r2SCAN+rVV10 run on lithium calcium indium chloride (LiCa₂InCl₆) (R3, #146) finished: nearest neighbours (Li–Cl) = 2.65 Å, nearest neighbours (Ca–Cl) = 2.70 Å, nearest neighbours (In–Cl) = 3.00 Å
r²SCAN run on titanium tungsten boride (TiW₂B₂) (P4/mbm, #127) finished: nearest neighbours (B–B) = 1.89 Å, nearest neighbours (W–B) = 2.37 Å, nearest neighbours (Ti–B) = 2.41 Å
r²SCAN run on yttrium rhodium germanide (YRhGe₃) (I4mm, #107) finished: nearest neighbours (Rh–Ge) = 2.36 Å, nearest neighbours (Y–Ge) = 3.15 Å
r²SCAN run on Mg₈Ir₂Ag intermetallic (C2/m, #12) finished: nearest neighbours (Mg–Ir) = 2.67 Å, nearest neighbours (Mg–Ag) = 2.84 Å